monoclinic lanthanum oxysulphate (La2O2(SO4)) (C2/c, No. 15)
functional: DFT (r2SCAN)
ΔH_f: -2.96 eV per atom

hexagonal yttrium(III) fluoride (YF3) (P6_3cm, No. 185)
functional: r2SCAN0
ΔH_f: -4.58 eV per atom
experiment: YF3 (Pnma): formation enthalpy -1718.8 kJ/mol, or -4.4535 eV/atom (298 K)

monoclinic Ca2Pt2Zn (C2/c, No. 15)
functional: DFT (r2SCAN)
ΔH_f: -0.94 eV per atom

cubic Cs2MnBr6 (Fm-3m, No. 225)
functional: DFT (PBE)
ΔH_f: -1.20 eV per atom

SmMgSb (I4/mmm)
functional: DFT (r2SCAN)
ΔH_f: -0.91 eV per atom

orthorhombic EuRhIn2 (Cmcm, No. 63)
functional: DFT (r2SCAN)
ΔH_f: -0.66 eV per atom

monoclinic TlCu2(CN)3 (Cm, No. 8)
functional: DFT (r2SCAN)
ΔH_f: 0.33 eV per atom

trigonal Li3Mo2N4 (P3m1, No. 156)
functional: DFT (r2SCAN)
ΔH_f: -0.73 eV per atom